Calculated properties

β-Al1.25In0.25Ga0.5O3/β-AlGaO3 heterojunction (substrate: β-Ga2O3(−201))
functional: a dielectric-dependent hybrid with spin–orbit coupling
remark: this method failed a lab check: barrier for holes
band offset VBM(β-Al1.25In0.25Ga0.5O3) − VBM(β-AlGaO3): 0.0657 eV

AlxGa1−xN (x = 0.1875)/In0.125Al0.3125Ga0.5625N heterojunction (substrate: Al0.1875Ga0.8125N(10−10))
functional: HSE06 with spin–orbit coupling
remark: this method failed a lab check: barrier for holes
band offset VBM(Al0.1875Ga0.8125N) − VBM(In0.125Al0.3125Ga0.5625N): -0.112 eV

β-AlxIn1−xGaO3 (x = 0.75)/β-Al1.25In0.25Ga0.5O3 heterojunction (substrate: β-Al1.25In0.25Ga0.5O3(010))
functional: a dielectric-dependent hybrid with spin–orbit coupling
remark: this method failed a lab check: barrier for holes
band offset VBM(β-Al0.75In0.25GaO3) − VBM(β-Al1.25In0.25Ga0.5O3): 0.171 eV

β-Al1.5In0.25Ga0.25O3/β-AlGaO3 on β-AlGaO3(001)
functional: a dielectric-dependent hybrid with spin–orbit coupling
remark: this method failed a lab check: barrier for holes
band offset VBM(β-Al1.5In0.25Ga0.25O3) − VBM(β-AlGaO3): -0.0960 eV